We ran LAK on V_N in a TiN(001)/a-ZrO2/TiN(001) stack (site in the electrode's interface layer (interface 1), CN(Ti) = 5, 8.6×10¹³ cm⁻²) (remark: one site in one model; not checked against measurements) and found that its formation energy at the metal gate Fermi level, chemical potential from N2 molecules is 2.95 eV.